First-principles data

Crystal & Symmetry & System & Functional & Result \\
\hline
GaIn₃N₃As & P3m1 & - & r2SCAN meta-GGA & volume per atom 17.1 Å3/atom \\
CaReBr₅Cl & P1 & constrained to the CaMnBr₅Cl lattice & r²SCANh & magnetization M 0.38 μ_B/atom \\
HgB₂C₈P₈ & P3̄m1 & - & r²SCAN+D3(BJ) & volume per atom 23.8 Å3/atom \\
Ba₂SrTe₃ & P3̄m1 & - & EV93 & computed E_g (direct) 2.543 eV \\